formula, symmetry, functional, K_0 [GPa]
ScZr6In, "Pmmn, #59", r2SCAN, 90
Lu3CuAu2In3, "P-62m, #189", r2SCAN, 97